Simulation summary

At the transition-state theory on optB88-vdW//r²SCAN+rVV10 level, HfCl4 adsorbed on a full inhibitor layer of aniline (bound by aniline + OH* → C6H6N* + H2O; 2.3 per nm²) on hydroxylated m-ZrO2(-111) with 4.5 bridging OH/nm² (1.33 nm² periodic slab model) (remark: not checked against measurements; with estimated vibrations) shows an E_a(molecular desorption, 250 °C) in the Arrhenius rate law of 1.35 eV, a log10(k_des/s⁻¹) for molecular desorption at 150 °C of 1.2, a log10(k_des/s⁻¹) for molecular desorption at 250 °C of 4.3 and a log10(k_des/s⁻¹) for molecular desorption at 350 °C of 6.3.
At the rev-vdW-DF2 level, the dissociation of adsorbed CH2CHCCH into adsorbed CHCHCCH and H on Ru(10-11) shows a C-H bond length in the transition state (breaking bond) of 1.57 angstrom, an imaginary frequency of the transition state (magnitude, rigid slab) of 848 cm⁻¹, a net QTAIM charge on the adsorbate in the transition state of -0.85 e and an E_ZPE(TS) − E_ZPE(IS) of -0.11 eV.
According to PBEsol on rescaled r²SCAN geometries, cleavage along a (111) plane doped with Ag at Al sites in aluminum (Fm-3m) (3.63 Ag atoms/nm² (1 per 4 primitive surface cells), charge-neutral supercell, cleaved between atomic layers 2.30 Å apart) (remark: the same calculation in r2SCAN missed its lab check) has a change in relaxed work of separation per Ag atom (bulk-to-surface segregation energy, negative if embrittling) of -0.20 eV and a relative shift of the relaxed separation work from the pure-crystal value of -5.8 %.
According to B2GP-PLYP-D3(BJ)//ωB97X-D3(BJ), the gas-phase dissociation NHSiMe3 → (CH3)3SiN + H (parent molecule: trimethylsilylaminyl radical) (remark: not checked against measurements) has an energy required to break the bond at T = 0 K of 4.02 eV.
According to r²SCAN + transition-state theory with r²SCAN vibrations, complex of one Zr atom on an Al site and one Al vacancy in Zr4Al3 (P6/mmm) (remark: this method missed its lab check on diffusion in compounds; a lower path may exist; uses lower magnetic states in which it wasn't relaxed) has a log10(D_defect,c / cm² s⁻¹) at 300 °C of -51.8.
At the r²SCAN ΔSCF level, an In atom (with a share of the trapped electrons; neighbours O at 2.21, 2.22, 2.22 and 2.29 Å; nearest metal Zn at 3.04 Å; 1.96 Å from the defect) at an O vacancy (charge 0; the missing O was bonded to 3 In; nearest metals In at 2.0 Å, In at 2.1 Å, In at 2.3 Å, In at 2.9 Å and Zn at 3.2 Å) in amorphous In-Ga-Zn oxide (In:Ga:Zn = 10:1:1) (remark: not checked against measurements; a learned potential made the glass; it may ionize in a larger cell) shows an In 3d core-level binding energy shift relative to the In average in the defect-free film of -0.06 eV.
At the ωB97M-V//r²SCAN+rVV10 level, the reaction O-H* + Hf(NO3)4 → O-Hf(NO3)3* + HNO3 on amorphous HfO2 with 6.7 OH/nm² (1.19 nm² periodic slab model) (remark: r2SCAN+rVV10 missed its lab check on barriers; a lower, reacted state exists; one patch of a glass that a learned potential made) shows a barrier height measured from the adsorbed state of 0.91 eV.
At the HSE06 on r²SCAN geometries level, a Ga atom (bonded to 4 O at 1.83 to 1.88 Å) in In-Ga-Zn oxide (amorphous, 3:1:2 metal atomic ratio) (undefected host, quenched structure no. 4) (remark: such values missed their lab check; a learned potential made the glass) shows a C_Q (e²qQ/h) of ⁷¹Ga of 15.8 MHz.
At the r²SCAN ΔSCF on r²SCAN+rVV10 geometries level, a surface Al atom (bonded to 3 N, and to Br of the adsorbate; 0.1 Å below the adsorbate-free surface's top heavy atom) beside intact adsorbed HBr on clean (10-10) surface of AlN (surface coverage 1.08 nm⁻²) (remark: its lab check passed, but had no case like this; its calibration, in a metal, may not carry over; at best metastable, as a reacted form is lower) shows a BE(Al 2p3/2) relative to E_vac of the surface prior to adsorption (single-line experimental calibration) of 78.20 eV.
At the LAK on r²SCAN geometries level, a Zn atom (bonded to 4 O; 3.49 Å from the defect) at an O vacancy holding one H (charge +1; as H on metal; the missing O was bonded to 1 In, 1 Ga and 2 Zn; nearest metals Ga at 1.7 Å, Zn at 2.1 Å, In at 2.5 Å, Zn at 2.8 Å and Zn at 3.5 Å) in In-Ga-Zn oxide (amorphous, 4:2:3 metal atomic ratio) (remark: such values missed their lab check; a learned potential made the glass) shows a ⁶⁷Zn C_Q of 5.0 MHz.
At the LDA level, Mg-doped wurtzite ZnO with Mg on 41.7% of cation sites (zero external stress, random alloy modelled by one Zn28Mg20O48 SQS, no domain walls) (remark: not checked against measurements) shows a 33 component of the piezoelectric stress tensor e of 1.50 C/m2, a 31 component of the piezoelectric stress tensor e of -0.68 C/m2, a 15 component of the piezoelectric stress tensor e of -0.49 C/m2 and an effective piezoelectric stress coefficient e31,f of a clamped film of -1.53 C/m2.
At the PBE0-D3(BJ)//ωB97X-D3(BJ) level, the gas-phase EI fragmentation pathway SI2 + e⁻ → SI + I⁺ + 2e⁻ (remark: not checked against measurements) shows a thermochemical threshold at 0 K of 11.97 eV.
At the RPBE//r²SCAN+rVV10 level, the reaction C (second layer) + Ge (top layer) → C (top layer) + Ge (second layer) (direct exchange between the top two layers; the two bonded atoms swap places directly, with no adatom or vacancy to help) on otherwise bare Si(001)-2×1 surface with a full top layer of Ge atoms (2.36 nm² simulation cell) (remark: not checked against measurements) shows a reaction energy (negative = exothermic) of 0.29 eV.
At the rev-vdW-DF2//r²SCAN+rVV10 level, the reaction [C4H10O3P]* + Ru(tmm)(CO)3 → [C4H10O3P]Ru(tmm)(CO)2* + CO (Ru(tmm)(CO)3 = tricarbonyl(trimethylenemethane)ruthenium) at a full inhibitor layer of butylphosphonic acid (bound by BuPO3H2 + OH* → PC4H10O3* + H2O; 5.6 per nm²), less one molecule per cell, on Cu2O(100) with 5.6 bridging OH per nm² (a model of copper's native oxide) (1.43 nm² cell) (remark: not checked against measurements; from a constrained structure, not a true saddle; other bonds change too; the reference layer relaxed to a lower form) shows a transition-state energy relative to the separated reactants of 4.32 eV and a barrier height measured from the adsorbed state of 4.86 eV.
According to B2GP-PLYP-D3(BJ)//ωB97X-D3(BJ), the gas-phase dissociative electron attachment e⁻ + ZnCpMe → ZnMe⁻ + Cp (remark: not checked against measurements) has a thermochemical threshold at 0 K of 2.33 eV.
According to PBE0-D3(BJ)/SMD//B3LYP-D4, the aqueous cleavage of the Si-O bond of Si(OSiH3)F2-OSiH3 (a cluster model of SiO2) by HCl (3 further explicit waters, etchant at 1 mol/L, its parts already together, a second alternative to the lowest path found, associative path) (remark: this method missed its lab check) has a Δ‡G at 25 °C (greatest increase from the reactants or any preceding local minimum) of 105.4 kJ/mol.
At the harmonic transition-state theory on rev-vdW-DF2 level, SiI2CH2CHCH2* ⟶ SiICH2CHCH2* + I* at the Si-terminated (011) facet of RhSi (MnP structure type, lattice constants b < a < c) (remark: this method missed its lab check on barriers; no saddle, as the path falls straight to the products) shows a log10 of the forward rate coefficient in s⁻¹ at 200 °C of 11.4, a log10 of the forward rate coefficient in s⁻¹ at 300 °C of 11.7, a log10 of the forward rate coefficient in s⁻¹ at 400 °C of 11.9 and a common logarithm of the rate constant of the back reaction in s⁻¹ per site, at 300 °C and unit coverages of 8.3.
At the HSE06-D3(BJ)//r²SCAN+rVV10 with a CCSD(T) cluster correction level, the etch step (*N)2(*NH)SiF + HF(g) → (*N)2SiF2···*NH2 (HF adding across the Si-N back bond (to *NH); biaxially strained by +2%) on β-Si3N4(0001) with 6.0 NH2 and 6.0 NH per nm² (1.56 nm² cell) (remark: not checked against measurements) shows an initial-state adsorption energy E_ad (negative for binding) of -0.43 eV and an E_rxn (product minus isolated reactants) of 0.28 eV.
At the rev-vdW-DF2 level, a cluster of 4 Mo atoms on the bare (0001) surface of α-Al2O3 (not reacted with the substrate) (remark: the same calculation in r2SCAN+rVV10 missed its lab check; the flat form isn't level) shows an energy of the heaped or upright form less the flat-lying form of -0.03 eV.
At the ωB97M-V with measured sublimation enthalpies and rev-vdW-DF2's formation energy of the solid level, the reaction 4/3 Al(C2H5)3(g) + NiCp(NO)(g) → NiAl(s) + 1/3 AlCp(g) + 2/3 CpH(g) + 4 C2H4(g) + 5/3 H2(g) + NO(g) (remark: this method missed its lab check) shows a 298 K reaction enthalpy of 1.70 eV.
At the transition-state theory on rev-vdW-DF2//r²SCAN+rVV10 level, the reaction Si3H8(g) → Si2H5* + SiH3* (dissociative adsorption) at the two atoms of one dimer (bare Si and bare Si) on otherwise Cl-terminated Si(001)-(2×1) (computational cell spanning 2.36 nm^2) (remark: r2SCAN+rVV10 missed its lab check on barriers) shows a log10 of the reaction rate per free site (s⁻¹) from the gas phase at 1 Torr and 400 °C of 2.3, a log10 of the reaction rate per free site (s⁻¹) from the gas phase at 1 Torr and 600 °C of 1.7, a log10 of the reaction rate per free site (s⁻¹) from the gas phase at 1 Torr and 800 °C of 1.4, a log10 of the reaction rate per free site (s⁻¹) from the gas phase at 1 Torr and 1000 °C of 1.2, a base-10 logarithm of the forward reaction rate constant (s⁻¹) from the adsorbed complex at 400 °C of 9.0 and a base-10 logarithm of the forward reaction rate constant (s⁻¹) from the adsorbed complex at 600 °C of 9.6.
At the transition-state theory on HSE06-D3(BJ)//r²SCAN+rVV10 level, trimethylgallium adsorbed on amorphous SiO2 with 4.1 OH/nm² (1.45 nm² periodic slab, gas held at 10 Pa) (remark: not checked against measurements; one patch of a glass that a learned potential made; the slab has a lower form) shows a base-10 logarithm of the equilibrium fractional coverage of the intact adsorbate at 250 °C, without reactions of -7.6.
According to binary-encounter-Bethe (BEB) theory on Hartree-Fock orbitals with an ωB97M-V threshold, gaseous MoCl2(PMe3)2 (name: dichlorobis(trimethylphosphine)molybdenum) (remark: not checked against measurements; Hartree-Fock's electronic state may differ from DFT's; a ground state's spin is unsure) has a Maxwellian electron-impact ionization rate coefficient at T_e = 2 eV of 1.3e-15 m³/s, a Maxwellian electron-impact ionization rate coefficient at T_e = 3 eV of 9.1e-15 m³/s, a Maxwellian electron-impact ionization rate coefficient at T_e = 5 eV of 5.4e-14 m³/s and a Maxwellian electron-impact ionization rate coefficient at T_e = 10 eV of 2.7e-13 m³/s.
At the ωB97X-D3(BJ) level, gaseous SiMe3Cl (name: chlorotrimethylsilane) shows a Si(center)–C(ligand) distance of 1.861 angstrom, a silicon–chlorine distance of 2.079 angstrom, an angle between two Si–C bonds of 112 degrees and an angle C-Si-Cl of 107 degrees.